Computed values

Compound, Symmetry, Case, Method, Remark, Result
magnesium monoxide (MgO), -, "interstitial zinc, under the most favourable growth conditions for the dopant, Δμ_Zn = 0 eV relative to the elemental phase", r2SCAN with HSE06 band edges, a lower state may be missing; not checked against measurements, defect formation energy at the valence band maximum (q = +2) 0.57 eV; defect formation energy at the valence band maximum (q = +1) 5.55 eV; defect formation energy at the valence band maximum (q = 0) 10.90 eV; ΔH_f (E_F = E_VBM + E_g/2) 7.11 eV
rhombohedral BaTiO3, R3m, "Fe on Ba's site, in the growth that favours it most, with chemical potentials relative to the elements of 0 eV for Fe and -4.01 eV for Ba", r2SCAN with HSE06 band edges, not checked against measurements, defect formation energy at the valence band maximum (q = +2) -2.24 eV; defect formation energy at the valence band maximum (q = +1) -0.87 eV; defect formation energy at the valence band maximum (q = 0) 1.56 eV; ΔH_f (E_F = E_VBM + E_g/2) 1.11 eV
anatase titanium(IV) oxide, -, "vanadium dopant on a titanium site, optimal growth conditions for doping, V at -4.04 eV and Ti at -6.14 eV on a chemical-potential scale where the pure elements are 0", r2SCAN with HSE06 band edges, not checked against measurements, defect formation energy at the valence band maximum (q = +1) -2.20 eV; defect formation energy at the valence band maximum (q = 0) 0.30 eV; defect formation energy at the valence band maximum (q = -1) 3.29 eV; ΔH_f (E_F = E_VBM + E_g/2) -0.39 eV
α-diantimony tritelluride, -, "silicon dopant on a tellurium site, at the 3a Wyckoff position, CN = 6 (Sb), d_avg = 3.17 Å, growth conditions most favourable for incorporation, Δμ(Si) = -0.02 eV, Δμ(Te) = -0.22 eV, zero = pure element", r2SCAN+rVV10 with HSE06 band edges + a hydrogenic model with r2SCAN's band mass, an unsure finite-size correction; not checked against measurements, defect formation energy at the valence band maximum (q = 0) 1.55 eV; defect formation energy at the valence band maximum (q = -1) 1.55 eV
3C-SiC, F-43m, "Hf on Si's site, in the growth that favours it most, with chemical potentials relative to the elements of -1.65 eV for Hf and -0.07 eV for Si", r2SCAN with HSE06 band edges, not checked against measurements, defect formation energy at the valence band maximum (q = 0) 3.34 eV; ΔH_f (E_F = E_VBM + E_g/2) 3.34 eV
α-GeTe, R3m, "Co on Ge's site, in the growth that favours it most, with chemical potentials relative to the elements of -0.57 eV for Co and -0.06 eV for Ge", r2SCAN+rVV10 with HSE06 band edges, not checked against measurements, defect formation energy at the valence band maximum (q = +1) 1.91 eV; defect formation energy at the valence band maximum (q = 0) 1.19 eV; defect formation energy at the valence band maximum (q = -1) 1.25 eV; defect formation energy at the valence band maximum (q = -2) 1.98 eV; defect formation energy at the valence band maximum (q = -3) 2.46 eV; ΔH_f (E_F = E_VBM + E_g/2) 0.89 eV
monoclinic ZrO2, P21/c, "interstitial Co, in the growth that favours it most, with chemical potentials relative to the elements of 0 eV for Co", r2SCAN with HSE06 band edges, a lower state may be missing; not checked against measurements, defect formation energy at the valence band maximum (q = +3) -5.16 eV; defect formation energy at the valence band maximum (q = +2) -3.80 eV; defect formation energy at the valence band maximum (q = +1) -0.73 eV; defect formation energy at the valence band maximum (q = 0) 3.26 eV; defect formation energy at the valence band maximum (q = -1) 7.68 eV; ΔH_f (E_F = E_VBM + E_g/2) 1.41 eV
tungstenite (tungsten(IV) sulfide), "P63/mmc, no. 194", "potassium dopant on a tungsten site, optimal growth conditions for doping, K at -2.6 eV and W at -2.74 eV on a chemical-potential scale where the pure elements are 0", r2SCAN+rVV10 with HSE06 band edges, not converged with the cell's size; not checked against measurements, defect formation energy at the valence band maximum (q = 0) 6.90 eV; defect formation energy at the valence band maximum (q = -1) 7.27 eV; ΔH_f (E_F = E_VBM + E_g/2) 6.48 eV
zinc telluride (ZnTe), -, "interstitial tantalum, under the most favourable growth conditions for the dopant, Δμ_Ta = 0 eV relative to the elemental phase", r2SCAN+rVV10 with HSE06 band edges, a lower state may be missing; an unsure finite-size correction; not checked against measurements, defect formation energy at the valence band maximum (q = +4) 2.57 eV; defect formation energy at the valence band maximum (q = +3) 1.85 eV
indium monoarsenide (InAs), -, "gallium dopant on an indium site, optimal growth conditions for doping, Ga at -0.88 eV and In at -0.72 eV on a chemical-potential scale where the pure elements are 0", r2SCAN+rVV10 with HSE06 band edges, not checked against measurements, defect formation energy at the valence band maximum (q = 0) 0.14 eV; ΔH_f (E_F = E_VBM + E_g/2) 0.14 eV
B4C, Cm, "interstitial P, in the growth that favours it most, with chemical potentials relative to the elements of -1.33 eV for P", r2SCAN with HSE06 band edges, a lower state may be missing; an unsure finite-size correction; not checked against measurements, defect formation energy at the valence band maximum (q = +3) 5.69 eV
gallium(III) antimonide (GaSb), -, "phosphorus dopant on an antimony site, optimal growth conditions for doping, P at -1.03 eV and Sb at -0.42 eV on a chemical-potential scale where the pure elements are 0", r2SCAN+rVV10 with HSE06 band edges, an unsure finite-size correction; the defect may not keep this charge in a larger cell; not checked against measurements, defect formation energy at the valence band maximum (q = -1) 1.88 eV
Si2ON2, Cmc21, "interstitial Cl, in the growth that favours it most, with chemical potentials relative to the elements of -1.38 eV for Cl", r2SCAN with HSE06 band edges, a lower state may be missing; not checked against measurements, defect formation energy at the valence band maximum (q = +1) 2.67 eV; defect formation energy at the valence band maximum (q = 0) 4.05 eV; defect formation energy at the valence band maximum (q = -1) 6.07 eV; ΔH_f (E_F = E_VBM + E_g/2) 2.76 eV
elemental silicon (Si), -, "substitutional yttrium dopant, optimal growth conditions for doping, Y at -1.94 eV and Si at 0 eV on a chemical-potential scale where the pure elements are 0", r2SCAN with HSE06 band edges, not converged with the cell's size; not checked against measurements, defect formation energy at the valence band maximum (q = +1) 3.90 eV; defect formation energy at the valence band maximum (q = 0) 4.34 eV; defect formation energy at the valence band maximum (q = -1) 5.01 eV; ΔH_f (E_F = E_VBM + E_g/2) 4.34 eV
tetragonal rutile tin(IV) oxide, -, "interstitial manganese, under the most favourable growth conditions for the dopant, Δμ_Mn = -1.28 eV relative to the elemental phase", r2SCAN with HSE06 band edges, a lower state may be missing; an unsure finite-size correction; not checked against measurements, defect formation energy at the valence band maximum (q = +4) -6.17 eV; defect formation energy at the valence band maximum (q = +3) -5.19 eV; ΔH_f (E_F = E_VBM + E_g/2) -0.91 eV
gallium mononitride (GaN), -, "interstitial carbon, under the most favourable growth conditions for the dopant, Δμ_C = 0 eV relative to the elemental phase", r2SCAN with HSE06 band edges, a lower state may be missing; an unsure finite-size correction; not checked against measurements, defect formation energy at the valence band maximum (q = +4) 1.53 eV; defect formation energy at the valence band maximum (q = +3) 2.62 eV